First-principles data

Compound  System  Method  Remark  Result
transition state of F penetration into the stepped Rh(211) surface  the least strongly bound of 5.6 F/nm² adsorbed atoms (4 per cell), the others staying on the surface, on the path between its preferred site in the top 2.15 Å and its preferred site 2.15 to 4.3 Å below the surface  rev-vdW-DF2  the saddle leads to a state with a displaced host atom  vibrational frequency of F in the fixed host (lower of two modes across the path) 315 cm⁻¹; vibrational frequency of F in the fixed host (higher of two modes across the path) 391 cm⁻¹
the transition state for diffusion of F into the Si-terminated PtSi(011) surface  axes b < a < c, the most weakly bound atom of an adsorbed layer of 5.1 F atoms/nm² (4 per cell), with the others left on the surface, between its most stable site on the surface and that up to 2.37 Å deep  rev-vdW-DF2  the saddle leads to a state with a displaced host atom  vibrational frequency of F in the fixed host (lower of two modes across the path) 215 cm⁻¹; vibrational frequency of F in the fixed host (higher of two modes across the path) 605 cm⁻¹
interstitial fluorine just below the Co/Si-terminated (100) surface of CoSi  F: 1.3 at./nm², strongest-binding site ≤ 2.15 Å deep  rev-vdW-DF2  -  vibrational frequency of F in the fixed host (lowest of three modes) 244 cm⁻¹; vibrational frequency of F in the fixed host (middle of three modes) 353 cm⁻¹; vibrational frequency of F in the fixed host (highest of three modes) 410 cm⁻¹
one additional F atom incorporated in an amorphous Ta50C25N25 matrix  single supercell, highest TS on the easiest percolation path, d(Ta) = 2.03, 2.11, 2.18 Å  DFT (r2SCAN)  a learned potential made the glass; no mode is imaginary here, as the unstable one also moves the host  vibrational frequency of F in the fixed host (lowest of three modes) 227 cm⁻¹; vibrational frequency of F in the fixed host (middle of three modes) 349 cm⁻¹; vibrational frequency of F in the fixed host (highest of three modes) 596 cm⁻¹